- hydroxylated (101) face of α-cristobalite SiO$_2$ with 4.9 OH nm⁻² present as single silanols, band of the antisymmetric C-H stretch of CH3 bonded to C (4 modes per cell) at the reacting site after the step O-H* + Hf(MeCp)2Me(OMe) → O-Hf(MeCp)2Me* + MeOH, 1.6 nm² cell: rev-vdW-DF2 (remark: such values missed their lab check in r2SCAN+rVV10; the product may have lower forms) harmonic wavenumber (intensity-weighted mean) 3007 cm-1